Simulation summary

We ran HISS+SOC on Hf4ZnAlN2 (space group P-6m2, No. 187) and found that its computed band gap is 0.00 eV.